At the r2SCAN+rVV10//rev-vdW-DF2 level, Ni(CO)4 on nickel-terminated δ-Ni2Si(100) (axes b < a < c) with a pre-existing N(CH3)2 coverage of 2.9 per nm² (1.05 nm² cell) (remark: the same calculation in rev-vdW-DF2 missed its lab check on clean surfaces; may include the slab's own magnetism; the layer rearranges into a higher form than its reference, and a lower one may exist; an adsorbed state may be short-lived; it may split as it lands) shows an Ead (negative = bound) of -2.12 eV and a change in adsorption energy relative to the clean surface (positive = weaker binding) of 0.09 eV.
At the r2SCAN+rVV10 level, an O atom (in CO; bonded to C) of reacted W(CO)6 (split into C5O5W (on Ge) and CO (on Ge)) on bare Ge(100) slab with p(2×2) dimer buckling (coverage 0.78 per nm²) (remark: other products may be lower) shows a d(O–C) of 1.14 Å and a height above the topmost non-hydrogen atom of the adsorbate-free surface of 1.7 Å.
According to HISS, O_i in a-In-Ga-Zn-O (In:Ga:Zn = 3:1:1) (at a site where it rests at charge 0 as a peroxide ion, with O bonded to In at 2.26 Å, In at 2.29 Å, In at 2.31 Å, and O bonded to In at 2.27 Å, In at 2.28 Å, Fermi level at the conduction band minimum, against ½O2) (remark: a learned potential made the glass; not checked against measurements, and a related check on crystals missed; one site in one model; includes a lasting rearrangement of the glass) has an E^f (q = -2) of -0.66 eV.
According to ωB97M-V//ωB97X-D3(BJ), the protolytic elimination of HBr from WBr5 + H2O2 to form W(OOH)Br4 in the gas phase has an Eckart transmission coefficient for the highest-energy transition state at 100 °C of 1.5, an Eckart transmission coefficient for the highest-energy transition state at 200 °C of 1.3, an Eckart transmission coefficient for the highest-energy transition state at 300 °C of 1.2 and an Eckart transmission coefficient for the highest-energy transition state at 400 °C of 1.1.
At the PBEsol on r2SCAN geometries level, V on Ru's site in amorphous Ru50Ti50 (mean over sites) (remark: the same calculation in r2SCAN missed its lab check; a learned potential made the glass; sites were chosen for an easy hop of the host's atom) shows a vacancy-assisted diffusion activation energy measured from the Ru self-diffusion value (difference of migration barriers, less the binding to the vacancy) of 0.08 eV.
According to optB88-vdW//rev-vdW-DF2, SiH3CH3 adsorbed on Co/Si-terminated CoSi(100) precovered with 3.2 Me-amd per nm² (1.56 nm² cell, Me-amd: N,N'-dimethylacetamidinate) (remark: the same calculation in rev-vdW-DF2 missed its lab check on clean surfaces; it may split as it lands; the layer has a lower arrangement that the search missed) has an Ead (negative = bound) of -0.54 eV.
According to PBEsol, an isolated Al adatom on Ti(0001) under 3% biaxial compressive strain (remark: not checked against measurements; the search for paths was incomplete; probably depends on the cell's size; the program warned about an electronic state; the clean slab's structure differs between functionals) has a lowest hopping diffusion barrier of 0.029 eV.
At the rev-vdW-DF2 level, HfCp2Cl adsorbed on Hf/N-terminated HfN(100) shows a Hf-H bond length of the adsorbed species of 2.09 Å, a C-H bond length of the adsorbed species of 1.17 Å and a Hf-Cl bond length of the adsorbed species of 2.54 Å.
According to HSE06, Ga on Si's site next to Ga on Si's site in α-quartz SiO2 in P3221 (in its lowest form at each charge) (remark: not checked against measurements) has a relaxation volume in charge state -1 with the Fermi level at the valence band maximum of 18.6 Å^3 and an Ω_rel for q = -1 with EF at the conduction-band minimum of 1.7 Å^3.
According to r2SCAN on rescaled PBEsol geometries, a free-standing 1.1 nm thick (110) film of Ni in Fm-3m (9 atomic layers) (remark: this method missed its lab check on elements' work functions) has a work function Φ of 4.28 eV.
At the HSE06 ΔSCF level, an Al atom (bonded to 3 O at 1.74 to 1.82 Å and 2 Al at 2.54 to 2.84 Å; 1.5 Å from the defect's centre; 4.3 Å into the amorphous Al2O3 from the interface) at an O vacancy (charge 0; 3.7 Å into the amorphous Al2O3 from the interface) in a stack of all-amorphous Al2O3-on-SiO2 stack (remark: atoms' shifts narrowly missed their lab check; one small model of the interface; the frozen core made Al's shifts 12% off in test molecules) shows an Al 2p BE shift vs. the same atom without the defect of -0.61 eV.
According to r2SCAN-D4//ωB97X-D3(BJ), the homogeneous gas reaction in which SnCl2 and Al(C2H5)3 swap ligands to yield Sn(C2H5)Cl and Al(C2H5)2Cl (remark: not checked against measurements) has an enthalpy of the singlet transition state for step 2 of 2 relative to the separated reactants at 298 K of -70.0 kJ/mol.
At the r²SCAN level, Ge at the coincidence interface of Rh(111) with Ti-terminated TiN(111) (one solute atom per 1.00 nm², matched at 16:13 surface cells, rotated by 13.9°, TiN strained by -0.4% and -0.4%) (remark: not checked against measurements; an idealized interface, with no sites tried inside the TiN) shows a segregation energy at the preferred site with respect to the substitutional position in bulk Rh (negative = exothermic) of -0.09 eV.
At the HSE06 on r2SCAN geometries level, an O atom (bonded to 1 In and 2 Zn; 3.78 Å from the defect) at interstitial H (charge +1; as a hydroxyl; nearest metals Zn at 2.4 Å, Zn at 2.5 Å, Zn at 2.5 Å, Zn at 2.6 Å and Zn at 2.6 Å) in a-In-Zn-O (cation ratio In:Zn = 1:5) (remark: such values missed their lab check; a learned potential made the glass; includes a lasting rearrangement of the glass) shows a C_Q(¹⁷O) of 3.66 MHz.
At the optB88-vdW//rev-vdW-DF2 level, the reaction SiICH2CHCH2* → CH2CHCH2* + SiI* on Co/Si-terminated CoSi2(110) (remark: the same calculation in rev-vdW-DF2 missed its lab check; the surface itself rearranges) shows a barrier height from the adsorbed reactant to the transition state of 1.09 eV.
According to LAK on r2SCAN geometries, an O atom (bonded to 3 In and 1 Zn; 2.83 Å from the defect) at interstitial H (charge -1; as H on metal; nearest metals In at 1.9 Å, In at 2.0 Å, Zn at 2.5 Å, Zn at 2.8 Å and In at 3.0 Å) in a-In-Zn-O (cation ratio In:Zn = 2:1) (remark: such values missed their lab check; a learned potential made the glass; usually not the lowest form at this charge) has a C_Q(¹⁷O) of -1.06 MHz.
At the RPBE//rev-vdW-DF2 level, CH3CH2O on Ru(0001) with 1.3 cod nm⁻² preadsorbed (1.59 nm² cell, cod: 1,5-cyclooctadiene) (remark: the same calculation in rev-vdW-DF2 missed its lab check on clean surfaces; the clean surface's cell may differ in width) shows a change in adsorption energy relative to the clean surface (positive = weaker binding) of 0.21 eV.
At the r2SCAN+rVV10 level, Pt(MeCp)Me3 adsorbed on fluorinated bixbyite Y2O3(111), with 3.1 bridging F per nm² (coverage 0.52 per nm², intact) (remark: not checked against measurements) shows an energy of adsorption, negative when adsorption is favorable of -1.19 eV.
According to ωB97M-V//r2SCAN+rVV10, the reaction Hf* + 4 F* + Htfac(g) → Hf vacancy + HfF3(tfac)(g) + HF(g) (tfac = trifluoroacetylacetonate) at a top Hf atom (originally bonded to 6 F; already out on the surface, 6.3 Å from its lattice site) on fluorinated monoclinic HfO2(-111) surface at a F coverage of 18.3 nm⁻² (in a rebuilt form of the surface, 1.31 nm² cell) (remark: r2SCAN+rVV10 missed its lab check on which materials etch; the surface has many rebuilt forms, and lower ones may exist; the surface is metastable, as it has a lower form) has a ΔE_rxn per atom removed (overall reaction) of 2.32 eV.
According to ωB97M-V//r2SCAN+rVV10, the ligand transfer F* + Ga(CH3)3 → CH3* + GaF(CH3)2, which hands CH3 to a top In atom (originally bonded to 6 F) on InF3 surface with (01-12) orientation (1.17 nm² cell) (remark: not checked against measurements) has a most strongly bound state energy found, relative to the isolated reactants of -1.89 eV and a reaction energy from the most strongly bound state found to the separated products of 2.17 eV.
At the HISS level, a missing hafnium atom adjacent to hydrogen in an interstitial position (V_Hf–H_i) in monoclinic HfO2 in P21/c, monoclinic (net spin 1 μB at charge -2 and 0 μB at charge -3) (remark: one charge is never the lowest (negative U); the host also self-traps holes; such barriers missed their lab check, and real ones can be far lower) shows a Marcus hole-capture barrier, q = -3 of 0.04 eV.
According to r²SCAN, AlN (wurtzite), Ca content 16.7% and Zr content 16.7% of cation sites ((0001) film at +2% biaxial strain, one quasi-random Al32Ca8Zr8N48 cell, lowest unconstrained path found for polarization reversal in 48 formula units) (remark: not checked against measurements) has an activation barrier for ferroelectric switching of 37.6 meV per formula unit.
At the rev-vdW-DF2 level, the band of the O-H stretch of OH bonded to two Al (mixed with the O-H stretch of weakly hydrogen-bonded OH bonded to two Al; one mode per cell) at the reacting site before the step O-H* + (O)2MoF4* → (O)3MoF3* + HF (earlier: MoF6 binds at O-H and loses F as HF, then the grafted group loses F as HF to another O-H) on hydroxylated α-Al2O3(0001), with 15.3 bridging OH per nm² (1.4 nm² cell) (remark: not checked against measurements) shows an absolute IR intensity A per cell (E-field perpendicular to the surface) of 3.9 km/mol.
At the r2SCAN+rVV10 level, the reaction Si-O + CH3OH → Si-OCH3 + H-O of one molecule with one Si-O bond in borophosphosilicate glass with three B and two P to 14 Si (modelled as Si28B6P4O75) (at one 1.61 Å bond picked as typical, with the attacked Si bonded to 4 O, and the leaving O to 2 Si at an angle of 137° to the bond) (remark: this method missed its lab check on reaction energies; the glass is a bond-switching model) shows a ΔEr with respect to the isolated gas molecule and the empty glass host (exothermic if < 0) of 0.44 eV.
According to LAK with a full core hole on r2SCAN geometries, an O atom (neighbours Ga at 1.86 Å (which has 4 O), Ga at 1.87 Å (4 O), In at 2.17 Å (5 O); 2.55 Å from the defect) at an O vacancy (charge +2; the missing O was bonded to 3 In and 1 Ga; nearest metals In at 2.0 Å, In at 2.2 Å, Ga at 2.4 Å, In at 2.8 Å and Zn at 3.6 Å) in low-density amorphous InGaZnO4 (4.75 g/cm³) (1 eV broadening, energy scale calibrated to ZnO's measured peak) (remark: not checked against measurements; a learned potential made the glass; includes a lasting rearrangement of the glass) has a maximum cross-section σ_max of the 1st of 3 O K-edge absorption peaks of 1.24 Mb, a σ_peak (O K-edge, 2nd of 3 peaks) of 0.93 Mb and an O K-edge XANES intensity at the top of peak 3 of 3 (as a cross section) of 0.42 Mb.
At the r²SCAN level, B on Al's site next to Zr on Al's site in wurtzite AlN in P63mc (in its lowest form at each charge) (remark: not checked against measurements) shows a (1+/0) level relative to the valence band maximum of 3.78 eV, a rate of change with pressure of ET − EV for the (+1/0) level of 6 meV/GPa and a d[EC − ε(+1/0)]/dP of 37 meV/GPa.
At the r2SCAN + T-matrix and Boltzmann transport level, a copper-for-magnesium substitution (Cu_Mg) in MgO (neutral, 1 unpaired electron, 1e20 defects/cm³) (remark: this method missed its lab check; leaves out scattering by the defect's spin or reorientation) shows a mean phonon-defect scattering rate τ⁻¹ at 2 THz from the force-constant perturbation VK alone of 4.7 ns⁻¹, a mean phonon-defect scattering rate τ⁻¹ at 3 THz from the force-constant perturbation VK alone of 31 ns⁻¹, a mean phonon-defect scattering rate τ⁻¹ at 4 THz from the force-constant perturbation VK alone of 91 ns⁻¹, a mean phonon-defect scattering rate τ⁻¹ at 6 THz from the force-constant perturbation VK alone of 67 ns⁻¹, a mean phonon-defect scattering rate τ⁻¹ at 8 THz from the force-constant perturbation VK alone of 35 ns⁻¹ and a mean phonon-defect scattering rate τ⁻¹ at 12 THz from the force-constant perturbation VK alone of 50 ns⁻¹.
At the r²SCAN level, K on Hf's site in HfSiO4 in I41/amd shows a Bader charge on K for defect charge state q = +1 of 0.81 e and a Bader charge on K for defect charge state q = -3 of 0.81 e.
At the ωB97M-V//ωB97X-D3(BJ) level, the gas-phase protolysis SiH(N(CH3)2)3 + CH3OH → SiH(N(CH3)2)2(OCH3) + HN(CH3)2 shows an enthalpy change of the reaction at 298 K of -46.8 kJ/mol, a reaction Gibbs free energy (T = 100 °C, p = 1 bar) of -51.3 kJ/mol, a reaction Gibbs free energy (T = 200 °C, p = 1 bar) of -52.6 kJ/mol, a reaction Gibbs free energy (T = 300 °C, p = 1 bar) of -53.8 kJ/mol and a reaction Gibbs free energy (T = 400 °C, p = 1 bar) of -55.0 kJ/mol.
At the r2SCAN+rVV10 level, the ligand transfer F* + AlCl(CH3)2 → Cl* + AlF(CH3)2, which hands Cl to a top Al atom (originally bonded to 5 F; already with 1 Cl in place of as many F) on five-coordinate site of α-AlF3(01-12) (1.92 nm² cell) (remark: not checked against measurements; other bonds change too) shows a reactant adsorption energy before reaction (negative means binding) of -1.89 eV.
According to r²SCAN, N_O defect near the interface between amorphous Al2O3 and the amorphous InGaZnO4 beneath it (2.7 Å into the amorphous InGaZnO4 from interface 2, at a site bonded to 1 Ga + 2 In + 1 Zn) (remark: one site in one model; a metastable level in HSE06; the glass itself may hold the carrier; a nearby site is lower; a lower state of another sort isn't counted; includes a wider rearrangement of the stack; an unsure charge correction; the same calculation in HSE06 missed its lab check) has a thermodynamic transition level ε(+3/+2) relative to the valence band maximum of amorphous InGaZnO4 of 0.71 eV.
At the r²SCAN level, Sc,V-codoped polar orthorhombic HfO2 (Pca2₁) with 9.38% Sc and 9.38% V on the cation sites (stress-free, one quasi-random Hf26Sc3V3O64 cell) (remark: not checked against measurements; uncertain, as one strain is very soft) shows a bulk modulus (Voigt–Reuss–Hill average) of 176 GPa and an isotropic aggregate shear modulus, (GV + GR)/2 of 79 GPa.